Simulation summary

polar orthorhombic (Pca21) Hf0.5Zr0.5O2 with Be on 3.12% of the cation sites and compensating vacancies on 1.56% of the O sites, (001) film at +2% biaxial strain, one quasi-random Zr16Hf15BeO63 cell, single domain, axis 1 the long one and 3 along the polarization as counted from fluorite
functional: DFT (LDA)
remark: not checked against measurements
elastic constant C44: 82 GPa
elastic constant C55: 73 GPa
elastic constant C66: 103 GPa

Ni-substituted polar orthorhombic Hf₀.₅Zr₀.₅O₂ with Ni on 6.25% of cation sites and 3.12% of the O sites vacant to compensate it, stress-free, one quasi-random Hf15Zr15Ni2O62 cell, single domain, axis 1 the long one and 3 along the polarization as counted from fluorite
functional: r²SCAN+rVV10
remark: not checked against measurements
elastic constant C44: 76 GPa
elastic constant C55: 78 GPa
elastic constant C66: 104 GPa

polar orthorhombic (Pca21) HfO2 with Si on 6.25% of the cation sites, (111) film at -2% biaxial strain, one quasi-random Hf30Si2O64 cell, single domain, axis 1 the long one and 3 along the polarization as counted from fluorite
functional: DFT (LDA)
remark: not checked against measurements
elastic constant C44: 88 GPa
elastic constant C55: 68 GPa
elastic constant C66: 123 GPa

12.5% Ge-substituted polar orthorhombic ZrO₂ (space group Pca21), clustered dopant configuration, stress-free, Zr28Ge4O64 cell, single domain, axis 1 the long one and 3 along the polarization as counted from fluorite
functional: DFT-r2SCAN
remark: not checked against measurements
elastic constant C44: 80 GPa
elastic constant C55: 39 GPa
elastic constant C66: 93 GPa

Al-substituted polar orthorhombic Hf₀.₅Zr₀.₅O₂ with Al on 18.8% of cation sites and 4.69% of the O sites vacant to compensate it, stress-free, one quasi-random Hf13Zr13Al6O61 cell, single domain, axis 1 the long one and 3 along the polarization as counted from fluorite
functional: DFT-PBEsol
remark: not checked against measurements
elastic constant C44: 73 GPa
elastic constant C55: 64 GPa
elastic constant C66: 79 GPa

Gd-substituted polar orthorhombic HfO₂ with Gd on 6.25% of cation sites and 1.56% of the O sites vacant to compensate it, (111) film at -3% biaxial strain, one quasi-random Hf30Gd2O63 cell, single domain, axis 1 the long one and 3 along the polarization as counted from fluorite
functional: DFT-r2SCAN
remark: not checked against measurements
elastic constant C44: 90 GPa
elastic constant C55: 83 GPa
elastic constant C66: 126 GPa

polar orthorhombic (Pca21) ZrO2 with Lu on 3.12% of the cation sites and Ta on 3.12% of the cation sites, stress-free, one quasi-random Zr30LuTaO64 cell, single domain, axis 1 the long one and 3 along the polarization as counted from fluorite
functional: DFT-HSE06
remark: not checked against measurements
elastic constant C44: 89 GPa
elastic constant C55: 82 GPa
elastic constant C66: 121 GPa

La,Ge-codoped polar orthorhombic (Pca2_1) Hf₀.₅Zr₀.₅O₂ with La on 6.25% and Ge on 3.12% of the cation sites and compensating vacancies on 1.56% of the O sites, stress-free, one quasi-random Zr15Hf14La2GeO63 cell, single domain, axis 1 the long one and 3 along the polarization as counted from fluorite
functional: DFT-HSE06
remark: not checked against measurements
elastic constant C44: 80 GPa
elastic constant C55: 63 GPa
elastic constant C66: 101 GPa